Simulation summary

A surface Cu atom (bonded to 9 Cu, and to Cl of the adsorbate; level with the adsorbate-free surface's top heavy atom; one of 6 alike) beside reacted GeCl2 (split into Ge (on Cu) and 2 × Cl (on Cu)) on clean Cu(111) (adsorbate coverage of 1.14 per nm²) was studied in r2SCAN on r2SCAN+rVV10 geometries (remark: other products may be lower), where its Bader charge of Cu (ground state) equals 0.15 e, its Bader charge of Cu (with the core hole, counting its charge) equals 0.65 e and its range of the initial-state Cu 2p3/2 shifts over the like atoms (highest less lowest) equals 0.08 eV.